Simulation summary

WMo2VS3O5 (Cm) was studied in PBE+D3(BJ), where its ΔE_mix vs. Cm WMo2VS8 and Cm WMo2VO8 equals 52.84 meV/atom.